Rh4Sn3Pb5 in P-43m, +1.2% uniaxial strain along [110] / HSE06 / average volume per atom: 22.8 Å^3/atom
Co2LuLaSi2 in Imma, No. 74, +2.4% uniaxial strain along [100], other dimensions held / HSE06 (remark: doubtful) / calculated band gap: 0.26 eV
CuMgNaF6 in P312, No. 149 / HSE06 (remark: doubtful) / hole effective mass (harmonic mean over directions): 7.312 mₑ
MgHg2ZnTe4 in P-4m2 / HSE06 / average volume per atom: 33.3 Å^3/atom